According to GW (G0W0@r²SCAN), RbBr2 (I4/mmm) has a computed minimum direct band gap of 4.807 eV.
According to r2SCAN meta-GGA, orthorhombic AlY2N3 (Immm, orthorhombic) (+0.8% biaxial strain in the (010) plane) has a strain energy per atom of 1.984 meV per atom and a half-trace of the in-plane stress tensor (compression negative) of 2.969 GPa.
At the MACE-MPA-0 (machine-learned potential) level, rhombohedral AuBa2O2Br (R-3m, rhombohedral) shows a Voigt–Reuss–Hill shear modulus of 11.58 GPa, a VRH-averaged elastic modulus E of 31.37 GPa, an elastic constant C11 of 55.77 GPa, an elastic constant C12 of 32.08 GPa, an elastic constant C13 of 24.81 GPa and an elastic constant C33 of 50.41 GPa.
According to Stillinger-Weber (force field), monoclinic Zn3CdSe3Te (Cm, monoclinic) (+3% uniaxial strain along [001]) has an average volume per atom of 25.7 Å^3/atom.
At the DFT-LDA level, trigonal ReWS3Se (P3m1, trigonal) (remark: doubtful: it includes the strain energy of another functional's geometry) shows a heat of formation of -0.67 eV/atom.
According to r2SCAN meta-GGA, orthorhombic ordered Sn0.125Ge0.25Si0.625 (Pmm2, orthorhombic) (-1.2% biaxial strain in the (100) plane) has an average volume per atom of 22.0 Å^3/atom.
According to DFT (PBEsol), cubic ZnN (F-43m, cubic) has a N(E) within ~0.2 eV of EF of 0.753 states/eV per atom and a mean Fermi velocity ⟨vF⟩ of 4.641 10⁵ m/s.
At the r²SCAN+D3(BJ)-ATM+SOC level, Heusler InCu2Sc (+1% biaxial strain in the (001) plane) shows a computed energy gap of 0.00 eV.
At the DFT (PBEsol) level, brownmillerite In2Sr2O5 (Ima2, orthorhombic) (+1.6% uniaxial strain along [100]) shows a lowest zone-center optical phonon frequency (negative if imaginary) of 44.08 cm-1.
According to r2SCAN meta-GGA, orthorhombic Li2NaSe2S7 (Imm2, orthorhombic) (remark: doubtful: the cell and its end members may not have kept one structure) has a mixing energy relative to NaLi2Se9 and NaLi2S9 in the Imm2 structure of 7.484 meV per atom.
According to r²SCAN+SOC, tetragonal ordered FeSn0.5Ge0.5 (P4/mmm, tetragonal) has a N(E) within ~0.2 eV of EF of 0.375 states/eV per atom.
At the DFT (PBEsol) level, tetragonal Nb5Ta2Ti (I4/mmm, tetragonal) (on the lattice of TiTa2W5) shows a ρab (phonon-limited, 300 K) of 19.07 μΩ·cm, a ρc (phonon-limited, 300 K) of 19.46 μΩ·cm, a dimensionless electron–phonon coupling λel-ph of 1.085 and an electron MFP at 300 K of 2.711 nm.